Calculated properties

## Mo2CrS2Se4 (space group P3m1), -3% biaxial strain in the (0001) plane
r²SCAN+rVV10 results
remark: not the ground state; doubtful
E_strain: 26.32 meV per atom
average in-plane normal stress (+ tensile, − compressive): -7.552 GPa

## AgCsO2 (space group C2/c)
HSEsol+SOC results
remark: without LO-TO splitting
ω_max(Γ): 630 cm^-1

## ZnMg2CdSeTe3 (space group Amm2)
vdW-DF3-opt1 results
remark: doubtful: it includes the strain energy of another functional's geometry
formation energy from the elements: -0.66 eV/atom

## CaC2-type YC2, under uniaxial strain of +2% in the [110] direction
DFT (PBEsol) results
DOS within ~0.2 eV of EF: 0.254 states/eV per atom
mean carrier speed at the Fermi energy: 9.303 10⁵ m/s
E_strain: 3.433 meV per atom
longitudinal stress in uniaxial tension (+) or compression (−): 3.979 GPa